Simulation summary

formula; space group; functional; remark; magnetic moment [μB/atom]
orthorhombic Mg2TaN3; Cmc21; r2SCAN meta-GGA; -; 0.00
tetragonal chromium(VI) oxide; P4/nmm; r2SCAN+rVV10; -; 0.00
tetragonal AgBiOI2; P4/nmm; r2SCAN+rVV10; -; 0.00
MnI2; P63mc; r2SCAN+U; -; 0.00
tetragonal Li2SrSb2; P4/nmm; r2SCAN+rVV10; -; 0.00
EuSb2O4Br; P4/mmm; r2SCAN meta-GGA; the magnetic order is undecided; 0.00
cubic ThMn2; Fd-3m; r2SCAN meta-GGA; -; 0.00
Co2Al2Si; P-4c2; GGA-PBE; -; 0.00
tetragonal HfOSe; P4/nmm; vdW-DF-cx; -; 0.00
LiBH4; P42/nmc; r2SCAN+D4; -; 0.00
tetragonal Tl4HfS4; I-4; GGA-PBE; -; 0.00
hexagonal HfTiSi; P-62m; GGA-PBE; -; 0.00
tetragonal FeCoB; P4/mbm; r2SCAN meta-GGA; -; 1.24
cubic rubidium auride; Fm-3m; GGA-PBE; -; 0.00
orthorhombic cobalt(III) phosphate; C2221; r2SCAN+U; -; 0.00
hexagonal Mn(OH)Cl; P63mc; r2SCAN+U; -; 0.00
orthorhombic RbAgHfF6; Cmcm; r2SCAN meta-GGA; -; 0.00
tetragonal Zr2Cu6P5; I4/mmm; r2SCAN meta-GGA; -; 0.00
rhombohedral MnBO3; R-3; GGA-PBE; -; 0.20
WC-type tantalum monocarbide; -; r2SCAN meta-GGA; -; 0.33
cubic NaIrO3; Fd-3m; GGA-PBE; -; 0.00
monoclinic KCu3Te2; C2/m; r2SCAN+rVV10; -; 0.00
tetragonal Bi2NbO5Cl; P4mm; r2SCAN+rVV10; -; 0.00
La2Co3Ga; R-3m; r2SCAN meta-GGA; -; 0.65
tetragonal Li2BeO2; I-42d; r2SCAN meta-GGA; -; 0.00
monoclinic PbBi2F8; C2/m; r2SCAN+rVV10; -; 0.00
Mn3S16; P-1; GGA-PBE; -; 0.00
tetragonal K2Ni2O3; I4/mmm; r2SCAN meta-GGA; -; 0.00
1T-Sc2CCl2; -; r2SCAN meta-GGA; -; 0.00
orthorhombic barium yttrium oxide; Pnma; r2SCAN meta-GGA; -; 0.00
cubic BaMn2UO6; Fm-3m; r2SCAN+U; the magnetic order is undecided; 1.01
monoclinic Ba2CoNbO6; C2/m; r2SCAN+U; -; 0.00